DFT results

Q: What does r2SCAN give for Ti5Sn in Cmmm?
A: The bulk modulus B is 112 GPa.

Q: What does r2SCAN give for Gd2RuB6 in Pbam?
A: The number of electrons in occupied 5d states per Gd atom is 2.0, the mean energy of the filled gadolinium 5d states measured from the Fermi level is -3.97 eV, the number of electrons in occupied 4f states per Gd atom is 7.1, the mean energy of the filled gadolinium 4f states measured from the Fermi level is -4.43 eV, the number of electrons in occupied 4d states per Ru atom is 7.0 and the mean energy of the filled ruthenium 4d states measured from the Fermi level is -3.21 eV.

Task: estimate the HSE06 result for Li3BiMnO6 in C2, No. 5.
Answer: calculated band-gap energy 3.60 eV

Task: estimate the r²SCAN with spin–orbit coupling result for Y2WO4(TeO3)2 in C2/c, No. 15.
Answer: spin-orbit-induced spin splitting in the valence band 0.00 meV, valence-band spin-splitting coefficient α 0.00 eV Å, conduction-band spin splitting 0.00 meV and SOC-induced spin-splitting parameter α (conduction band) 0.00 eV Å

Task: estimate the r2SCAN result for La2CuAsS5 in Cmc2_1, No. 36.
Answer: calculated band-gap energy 0.82 eV

Task: estimate the r2SCAN result for Hf4Al11Si in Pmmm, No. 47.
Answer: real part of the dielectric function at 633 nm -0.12 and imaginary part of the dielectric function at 633 nm 33

Task: estimate the r2SCAN result for antiperovskite Y3TlC.
Answer: solar absorptance of an opaque sample 54 %, daylight transmission at 10 nm thickness 29 % and average interband ε₂ between 800 and 2500 nm 16

Q: What does r²SCAN+U give for La16Ni8O33 in I-4, No. 82?
A: The bulk modulus B is 133 GPa.

Q: What does r2SCAN give for Rb2YPuO4 in P2/m, No. 10?
A: The Pu-site μ_spin magnitude (incl. SOC) is 4.21 μ_B.

Task: estimate the r²SCAN+rVV10 result for Cs3Pu2Cl7 in I4/mmm, No. 139.
Answer: volume per atom 35.9 A^3/atom

Task: estimate the r2SCAN result for Fe5NiRh2 in I4/mmm.
Answer: E_f -0.14 eV atom⁻¹

Q: What does r²SCAN+rVV10 give for K2CuRhBr6 in Fm-3m?
A: The E_hull is 47 meV/atom, the cohesive energy is 3.11 eV atom⁻¹ and the crystal density is 4.55 g/cm^3.

Task: estimate the r2SCAN result for Ti4Sn2CP in P-3m1, No. 164.
Answer: bulk modulus B 128 GPa

Task: estimate the r2SCAN result for PbLuCuS3 in Cmcm.
Answer: zz component of the Pb electric-field-gradient tensor in its principal axis system 8.80 ×10²¹ V/m², EFG asymmetry (Pb) 0.86, zz component of the Lu electric-field-gradient tensor in its principal axis system 2.58 ×10²¹ V/m², EFG asymmetry (Lu) 0.60, Lu quadrupolar coupling constant CQ (absolute value) 218 MHz and highest Lu NQR frequency 44.9 MHz

Task: estimate the r2SCAN result for Na4RuH6 in R-3c.
Answer: bulk modulus B 24 GPa

Task: estimate the r2SCAN result for Li2CeNpSe4 in P2/m, No. 10.
Answer: minimum lithium–selenium bond distance d_min 2.89 angstrom, minimum neptunium–selenium bond distance d_min 2.94 angstrom and minimum cerium–selenium bond distance d_min 2.97 angstrom